First-principles data

According to transition-state theory on rev-vdW-DF2//r2SCAN+rVV10 (no better than guessing on published processes), the initial uptake of bis(cyclopentadienyl)cobalt after the inhibitor butanethiol (100 Pa; a layer with a one-molecule gap in each cell wherever it stays) on bare Cu(111) against SiOCH (modelled by methylated amorphous SiO2 with 2.8 Si-CH3 and 1.4 OH per nm²) (precursor pressure at the surface 10 Pa) (remark: this method missed its lab check on sticking probabilities; first steps on ideal surfaces, not a film's selectivity; one patch of a glass that a learned potential made; the slab may have a lower form; this approach missed its lab check on selectivity; uptake on Cu(111) is rough) has a decadic logarithm of the uptake rate ratio r(Cu(111))/r(SiOCH) at 150 °C of -11.1 and a decadic logarithm of the uptake rate ratio r(Cu(111))/r(SiOCH) at 250 °C of -10.1.